Computed values

Hf2AlC [R3m, #160] by PBEsol => DOS within ~0.2 eV of EF 0.294 states/eV per atom, mean Fermi speed 5.309 10⁵ m/s
Ti4NbCo [P4/mmm], +2.25% shear strain between [001] and [100] by HSE06 => DOS within ~0.2 eV of EF 0.756 states/eV per atom, degree of spin polarisation around EF -9.46 %, largest single-site spin moment (m_max) 1.683 Bohr magnetons, E_strain 1.946 meV per atom, τ 1.704 GPa
CaCdSn2O6 [Imm2, #44] by r2SCAN => V/N 12.4 A^3/atom
Y2O3 [R-3c, #167] by HSE06 => E_form -3.69 eV atom⁻¹ [expt.: Y2O3 (C): formation enthalpy -1905.3 kJ/mol, or -3.9494 eV/atom (298 K)]
HfZn2 [P-3m1, #164] by vdW-DF3-opt2 => calculated band gap Eg 0.00 eV [expt.: HfZn2 (cubic Laves, MgCu2 type, Fd-3m): band gap 0 eV (a metal, no gap)]
La4Lu2O9 [P-3m1] by r2SCAN+D3(BJ)-ATM => mh* (harmonic average over directions) 1.987 m_0
Cd4HgZnTe6 [P3m1, #156] by HSE06 => V/N 34.3 A^3/atom
Ta3MoSi2C2 [P3m1, #156], on the lattice of Ta3MoGa2C2 by r2SCAN => ⟨dNN⟩ 2.321 Å, average distance from the Si site to its 12 nearest neighbors 2.926 Å